DFT results

| Compound | Case | Theory | Remark | Result |
|---|---|---|---|---|
| added Zn atom in a-Al2O3 | charge +2, Fermi level at mid-gap, mean over cells' lowest sites | HSE06 on r2SCAN geometries | not checked against measurements; a learned potential made the glass | solution energy (against a free Zn atom) -1.08 eV |
| orthorhombic Pca2₁ Hf0.5Zr0.5O2 | (001) film at 0% biaxial strain, one quasi-random Hf16Zr16O64 cell, uniform polarization reversal with oxygen crossing the cation planes, through Pbcm | r2SCAN+rVV10 | this method missed its lab check; real films switch at far lower fields | intrinsic coercive field from the path's steepest slope (forward) 15.8 MV/cm; intrinsic coercive field from the path's steepest slope (backward) 15.8 MV/cm |